Simulation summary

Formula & Space group & Functional & Remark & Mixing energy relative to Li and Ag in the Fm3̄m structure [meV per atom] \\
\hline
Ag₃Li & Pm3̄m, No. 221 & GGA-PBE & doubtful: the cell and its end members may not have kept one structure & -144.9 \\